DFT results

| formula | symmetry | system | functional | mean density of states in a window of roughly ±0.4 eV centred on EF [states/eV per atom] |
|---|---|---|---|---|
| rock-salt VC | Fm-3m | - | RPBE+U | 0.540 |
| CoNiSi4 | P-1 | neutral Ni vacancy, 36-atom cell | PBE | 0.208 |
| Al4CoCu | P4/mmm | neutral Al-on-Cu antisite (Al_Cu), 24 atoms per supercell | PBEsol | 0.442 |
| C5VZr4 | R-3m | - | PBEsol | 0.289 |
| ω-B2W | - | B-site N (N_B) (site 3 of 3), 12.5% N doping | r2SCAN | 0.298 |
| GaHf2 | I4/mcm | neutral Ga self-interstitial (Ga_i), 24 atoms per supercell | PBE | 0.784 |
| Ti2Sn2S5Te3 | Pm | Cl substituting for S (site 4 of 5), 20% Cl | TPSS | 0.344 |
| MoS2Se2Ti | P-6m2 | Ti-site In (In_Ti), 1 out of 4 | PBE+D3(BJ) | 0.344 |